NaMn(SCN)3·3H2O in P-3 by r2SCAN+rVV10 => single-axis rms displacement u_rms (Na, 298 K) 0.187 Å, single-axis rms displacement u_rms (Mn, 298 K) 0.149 Å, single-axis rms displacement u_rms (C, 298 K) 0.149 Å, single-axis rms displacement u_rms (O, 298 K) 0.185 Å, single-axis rms displacement u_rms (N, 298 K) 0.174 Å, single-axis rms displacement u_rms (H, 298 K) 0.249 Å
TaPd in P4/nmm by r²SCAN => single-axis rms displacement u_rms (Ta, 298 K) 0.059 Å, single-axis rms displacement u_rms (Pd, 298 K) 0.072 Å
Sr3N2 (strontium nitride) in R-3 by r²SCAN => single-axis rms displacement u_rms (Sr, 298 K) 0.096 Å, single-axis rms displacement u_rms (N, 298 K) 0.108 Å
Tm2Ru2O7 in Fd-3m by r²SCAN => single-axis rms displacement u_rms (Tm, 298 K) 0.072 Å, single-axis rms displacement u_rms (Ru, 298 K) 0.051 Å, single-axis rms displacement u_rms (O, 298 K) 0.071 Å
Bi2TeSe2 in R3m by r2SCAN+rVV10 => single-axis rms displacement u_rms (Bi, 298 K) 0.117 Å, single-axis rms displacement u_rms (Te, 298 K) 0.111 Å, single-axis rms displacement u_rms (Se, 298 K) 0.112 Å
Cd2Sn2SbP3 in C2 by r2SCAN+rVV10 => single-axis rms displacement u_rms (Cd, 298 K) 0.130 Å, single-axis rms displacement u_rms (Sn, 298 K) 0.104 Å, single-axis rms displacement u_rms (Sb, 298 K) 0.110 Å, single-axis rms displacement u_rms (P, 298 K) 0.107 Å
Cu2MgSnTe4 in I-42m by r2SCAN+rVV10 => single-axis rms displacement u_rms (Cu, 298 K) 0.142 Å, single-axis rms displacement u_rms (Mg, 298 K) 0.133 Å, single-axis rms displacement u_rms (Sn, 298 K) 0.113 Å, single-axis rms displacement u_rms (Te, 298 K) 0.116 Å
CsPrS2 in R-3m by r2SCAN+rVV10 => single-axis rms displacement u_rms (Cs, 298 K) 0.132 Å, single-axis rms displacement u_rms (Pr, 298 K) 0.091 Å, single-axis rms displacement u_rms (S, 298 K) 0.099 Å
LaY3S6 in P21/m by r²SCAN => single-axis rms displacement u_rms (La, 298 K) 0.084 Å, single-axis rms displacement u_rms (Y, 298 K) 0.087 Å, single-axis rms displacement u_rms (S, 298 K) 0.089 Å
perovskite NGO by r²SCAN => single-axis rms displacement u_rms (Nd, 298 K) 0.067 Å, single-axis rms displacement u_rms (Ga, 298 K) 0.059 Å, single-axis rms displacement u_rms (O, 298 K) 0.075 Å
Cs2NaTbCl6 in Fm-3m by r2SCAN+rVV10 => single-axis rms displacement u_rms (Cs, 298 K) 0.173 Å, single-axis rms displacement u_rms (Na, 298 K) 0.128 Å, single-axis rms displacement u_rms (Tb, 298 K) 0.108 Å, single-axis rms displacement u_rms (Cl, 298 K) 0.190 Å
Ca3SbP in Pnma by r2SCAN+rVV10 => single-axis rms displacement u_rms (Ca, 298 K) 0.129 Å, single-axis rms displacement u_rms (Sb, 298 K) 0.122 Å, single-axis rms displacement u_rms (P, 298 K) 0.098 Å
MnBO3 in C2/c by r2SCAN+U => single-axis rms displacement u_rms (Mn, 298 K) 0.062 Å, single-axis rms displacement u_rms (B, 298 K) 0.069 Å, single-axis rms displacement u_rms (O, 298 K) 0.074 Å
AgIn2SbTe2 in Cmc21 by r2SCAN+rVV10 => single-axis rms displacement u_rms (Ag, 298 K) 0.179 Å, single-axis rms displacement u_rms (In, 298 K) 0.147 Å, single-axis rms displacement u_rms (Sb, 298 K) 0.142 Å, single-axis rms displacement u_rms (Te, 298 K) 0.136 Å
BiInTa2O8 in P-1 by r²SCAN => single-axis rms displacement u_rms (Bi, 298 K) 0.083 Å, single-axis rms displacement u_rms (In, 298 K) 0.068 Å, single-axis rms displacement u_rms (Ta, 298 K) 0.059 Å, single-axis rms displacement u_rms (O, 298 K) 0.082 Å
Rb6OTe2 in P-3m1 by r2SCAN+rVV10 => single-axis rms displacement u_rms (Rb, 298 K) 0.167 Å, single-axis rms displacement u_rms (O, 298 K) 0.145 Å, single-axis rms displacement u_rms (Te, 298 K) 0.140 Å
3R-niobium diselenide by r2SCAN+rVV10 => single-axis rms displacement u_rms (Nb, 298 K) 0.077 Å, single-axis rms displacement u_rms (Se, 298 K) 0.084 Å
Zr3GaO in Cmcm by r²SCAN => single-axis rms displacement u_rms (Zr, 298 K) 0.065 Å, single-axis rms displacement u_rms (Ga, 298 K) 0.073 Å, single-axis rms displacement u_rms (O, 298 K) 0.073 Å
BaCdP2O7 in P-1 by r²SCAN => single-axis rms displacement u_rms (Ba, 298 K) 0.096 Å, single-axis rms displacement u_rms (Cd, 298 K) 0.106 Å, single-axis rms displacement u_rms (P, 298 K) 0.081 Å, single-axis rms displacement u_rms (O, 298 K) 0.104 Å
TiAu4 in I4/m by r²SCAN => single-axis rms displacement u_rms (Ti, 298 K) 0.080 Å, single-axis rms displacement u_rms (Au, 298 K) 0.084 Å
Ba3OS2 in P-3m1 by r2SCAN+rVV10 => single-axis rms displacement u_rms (Ba, 298 K) 0.106 Å, single-axis rms displacement u_rms (O, 298 K) 0.152 Å, single-axis rms displacement u_rms (S, 298 K) 0.105 Å
FeCo4Al5 in P4/mmm by r²SCAN => single-axis rms displacement u_rms (Fe, 298 K) 0.064 Å, single-axis rms displacement u_rms (Co, 298 K) 0.058 Å, single-axis rms displacement u_rms (Al, 298 K) 0.063 Å
Ca2Mg(CO3)3 in P31c by r²SCAN => single-axis rms displacement u_rms (Ca, 298 K) 0.095 Å, single-axis rms displacement u_rms (Mg, 298 K) 0.087 Å, single-axis rms displacement u_rms (C, 298 K) 0.089 Å, single-axis rms displacement u_rms (O, 298 K) 0.113 Å
LiCuO in I4/mmm by r²SCAN => single-axis rms displacement u_rms (Li, 298 K) 0.110 Å, single-axis rms displacement u_rms (Cu, 298 K) 0.099 Å, single-axis rms displacement u_rms (O, 298 K) 0.086 Å
LaY2ScSe6 in R3 by r2SCAN+rVV10 => single-axis rms displacement u_rms (La, 298 K) 0.114 Å, single-axis rms displacement u_rms (Y, 298 K) 0.103 Å, single-axis rms displacement u_rms (Sc, 298 K) 0.104 Å, single-axis rms displacement u_rms (Se, 298 K) 0.115 Å
AgMgCrF6 in P-31c by r2SCAN+U => single-axis rms displacement u_rms (Ag, 298 K) 0.123 Å, single-axis rms displacement u_rms (Mg, 298 K) 0.110 Å, single-axis rms displacement u_rms (Cr, 298 K) 0.100 Å, single-axis rms displacement u_rms (F, 298 K) 0.129 Å
UVO5 in Pbcm by r2SCAN+U => single-axis rms displacement u_rms (U, 298 K) 0.058 Å, single-axis rms displacement u_rms (V, 298 K) 0.074 Å, single-axis rms displacement u_rms (O, 298 K) 0.095 Å
Ca2In2S5 in P-3m1 by r2SCAN+rVV10 => single-axis rms displacement u_rms (Ca, 298 K) 0.105 Å, single-axis rms displacement u_rms (In, 298 K) 0.112 Å, single-axis rms displacement u_rms (S, 298 K) 0.109 Å
AgGaCr4Se8 in F-43m by r²SCAN => single-axis rms displacement u_rms (Ag, 298 K) 0.112 Å, single-axis rms displacement u_rms (Ga, 298 K) 0.090 Å, single-axis rms displacement u_rms (Cr, 298 K) 0.086 Å, single-axis rms displacement u_rms (Se, 298 K) 0.088 Å
Sr2CaBiN in P4/mmm by r2SCAN+rVV10 => single-axis rms displacement u_rms (Sr, 298 K) 0.100 Å, single-axis rms displacement u_rms (Ca, 298 K) 0.116 Å, single-axis rms displacement u_rms (Bi, 298 K) 0.097 Å, single-axis rms displacement u_rms (N, 298 K) 0.086 Å